Computed values

[r2SCAN] MnOsAs (P-62m, No. 189): largest atom-resolved magnetic moment = 3.91 Bohr magnetons, volume magnetization μ_0M = 1.05 T, absolute value of the spin polarization at E_F = 35 %, energy of the lowest non-ferromagnetic order relative to the ferromagnetic state = 10 meV per magnetic atom
[r2SCAN] ZrCuGe (Pnma, No. 62), (210) slab: E_surf = 1.6 J/m^2
[r2SCAN] K2NiF4-type K2MgF4: calculated density = 2.88 g/cc, decomposition energy ΔE_d (compound minus competing phases) = -3 meV atom⁻¹, atomisation energy per atom = 4.39 eV per atom; vs measured: density = 2.88 g/cm³ (pycnometry)
[r2SCAN] Y2Ru2I (R-3m, No. 166) (remark: the magnetic order is undecided): magnetic moment per atom = 0.2 μB/atom